Crystal & Case & Functional & Remark & Site-to-site standard deviation of the initial-state gallium 1s core-level shift [eV] & Lowest Ga 1s core-electron binding energy (CEBE) shift from the site average in the initial-state picture [eV] & Highest Ga 1s binding energy shift from the atoms' average in the initial-state approximation [eV] \\
\hline
a-InGaO (In:Ga = 1:5) & 60 Ga atoms, pristine structure from quench run 4 & r²SCAN & not checked against measurements; a learned potential made the glass & 0.26 & -0.51 & 0.56 \\